| Compound | Space group | Case | Theory | Remark | Result |
|---|---|---|---|---|---|
| Si | - | Te_Si–O_i, charge +2, atom: Te with 4 Si at 2.57 to 2.63 Å and 1 O at 3.04 Å, part of the defect | PBEsol ΔSCF on r2SCAN geometries | such values missed their lab check, which had only other elements; one k-point can split like atoms by about 0.3 eV | core-level Te 3d binding-energy shift (relative to Te on Si's site at charge +2) -0.15 eV |
| bixbyite In2O3 | No. 206 | point defect Te_O, charge +2, atom: Te with 1 O at 1.97 Å and 5 In at 2.60 to 3.33 Å, part of the defect | PBEsol ΔSCF on r2SCAN geometries | such values missed their lab check, which had only other elements | core-level Te 3d binding-energy shift (relative to Te on O's site at charge 0) 2.06 eV |